Simulation summary

compound & symmetry & system & method & remark & formation energy [eV/atom] \\
\hline
Cu2ZnGeTe4 & Aem2 & - & DFT-r2SCAN & - & -0.2 \\
Co3 Ge1 Os2 & P-3m1, No. 164 & - & BEEF-vdW & doubtful & 0.2 \\
Te6 Ti1 W1 Zr1 & P-31m, No. 162 & - & rev-vdW-DF2 & - & -0.5 \\
SbAlPAs & I41md & - & DFT-r2SCAN & - & 0.0 \\
Cd4 Cr2 Rh3 Ru3 & Pmmm, No. 47 & - & DFT-r2SCAN & doubtful: it includes the strain energy of another functional's geometry & 0.1 \\
Zr10CrW & P-1 & - & DFT-HSE06 & doubtful: it includes the strain energy of another functional's geometry & 0.2 \\
As1 Pa1 Te1 & P4/nmm, No. 129 & - & DFT-PBEsol & - & -0.9 \\
ordered CdS$_{0.75}$Te$_{0.25}$ & C2/c, No. 15 & - & DFT-r2SCAN & doubtful: it includes the strain energy of another functional's geometry & -0.6 \\
Al2 B1 Ga2 P5 & R3m, No. 160 & R3m order with 0% unlike pairs & PET-OMAD-S (machine-learned potential) & - & -0.3 \\
MgIn2HfO6 & R-3 & - & DFT (LDA) & doubtful: it includes the strain energy of another functional's geometry & -2.6 \\
ordered SnS$_{0.5}$Te$_{0.5}$ & P4/mmm, No. 123 & - & SCAN+rVV10 & - & -0.2 \\
P6 Re3 Sb2 W1 & Cm, No. 8 & - & OFR2 & doubtful: it includes the strain energy of another functional's geometry & -0.1 \\